Computed values

1. magnesium dioxide (MgO2) (space group Pa-3, no. 205): r2SCAN+rVV10 volume per atom 9.3 Å³/atom
2. lithium aluminum iodide (LiAlI4) (space group I-4, no. 82): DFT-LDA volume per atom 35.3 Å³/atom